crystal; symmetry; case; functional; remark; result
Be₄RuGe (beryllium ruthenium germanide); F4̄3m; -; optPBE-vdW; -; atomic volume 9.8 Å3/atom
RbSbTe₂; R3m; -; HSE06; -; electron effective mass m* 0.16 m0
Te₂SeSO₈; Cm; under uniaxial strain of -1.6% in the [100] direction; PBEsol; -; electron effective mass m* 0.50 m0
In₈NAs₇; R3; [11̄00]–[0001] shear strain: +1.5%; r2SCAN; -; "elastic strain energy 0.513 meV/atom; shear stress component 0.454 GPa"
Cs₂Te₃ (cesium telluride); Cmc2₁; under uniaxial strain of +1% in the [100] direction; r2SCAN; -; calculated bandgap 0.76 eV
CdHfF₆ (cadmium hafnium fluoride); R3̄; at 6 GPa; r2SCAN+rVV10; -; atomic volume 13.0 Å3/atom
ZrTa₃Si₃Ge; Pm; -; PET-OMat-S (machine-learned potential); without LO-TO splitting; maximum zone-center phonon frequency (no LO-TO splitting) 431 cm^-1
Cd₈Se₅STe₂; F222; -; PET-MAD-S 1.6 (machine-learned potential); -; atomic volume 24.0 Å3/atom
Ti₂Fe₂Rh₂InAl; P4̄m2; -; HSE03; doubtful; calculated bandgap 0.81 eV
InGaB₅Sb₇; R3m; -; r2SCAN; -; DOS near E_F (about ±0.4 eV) 0.165 states/eV per atom
intermetallic Ag₂Au₃In; C2; -; r2SCAN; -; ΔE_f -0.12 eV atom⁻¹
gamma titanium aluminide; -; -; PET-OMAD-S (machine-learned potential); -; atomic volume 15.8 Å3/atom